DFT results

When BiSbS3 (C2/m) is calculated with EV93, the hole mass (harmonic mean over directions) is 3.814 m_e.
When an atomically thin sheet of WSSe (Pmma) (1 layer) is calculated with rVV10, the hole mass (harmonic mean over directions) is 0.449 m_e.
When SrPb2Se3 (Immm) is calculated with mTASK, the hole mass (harmonic mean over directions) is 0.262 m_e.
We ran HSE12s on stannite-type Zn2CuGaS4 and found that its hole mass (harmonic mean over directions) is 0.574 m_e.